Computed values

Crystal & Space group & System & Functional & Remark & Substitution energy [eV] \\
\hline
Co2ZrSi2 & I4/mmm & Cd incorporated on the Zr sublattice (CdZr), on 1 of 5 sublattice sites & MACE-MPA-0 (machine-learned potential) & - & 3.4 \\
NbPtCu4 & F-43m & Au incorporated on the Cu sublattice (AuCu), on 1 of 16 sublattice sites & mBEEF & doubtful: it includes the strain energy of another functional's geometry & 0.5 \\
LiNb3O8 & P21/m & Cd substituting for Li, 1 in 4 & r²SCAN & doubtful & 3.4 \\
Hf3AlN2 & P63/mmc & Ge incorporated on the Al sublattice (GeAl), on 1 of 8 sublattice sites & GGA-PBEsol & - & -0.5 \\
stannite Cu2ZnSiTe4 & - & In incorporated on the Cu sublattice (InCu), on 1 of 8 sublattice sites & PET-OMAD-S (machine-learned potential) & - & 0.8 \\
PdIn & Pm-3m & Sc substituting for In, 1 in 16 & PET-OMat-S (machine-learned potential) & - & -1.4 \\
Ta7Mo & P4/mmm & W substituting for Mo, 1 in 4 & BEEF-vdW & doubtful: it includes the strain energy of another functional's geometry & 0.1 \\
A15 V3Pt & - & Pb incorporated on the Pt sublattice (Pb_Pt), on 1 of 8 sublattice sites & BEEF-vdW & doubtful: it includes the strain energy of another functional's geometry & 2.9 \\
MgY2Zn3 & P-3m1 & La incorporated on the Y sublattice (LaY) (site 3 of 3), on 1 of 12 sublattice sites & r2SCAN+D3(BJ)-ATM & - & 0.2 \\
VIr3 & Pm-3m & Sn incorporated on the vanadium sublattice (Sn_V), on 1 of 8 sublattice sites & HSE & doubtful: it includes the strain energy of another functional's geometry & 1.5 \\
BaZrAs2O8 & C2/m & Sn substituting for As, 1 in 8 & HSE & doubtful: two programs disagree under PBEsol & 2.8 \\
LaAuS2 & Pnnm & Cl incorporated on the S sublattice (ClS), on 1 of 16 sublattice sites & r2SCAN+D4+SOC & doubtful: it includes the strain energy of another functional's geometry & 0.8 \\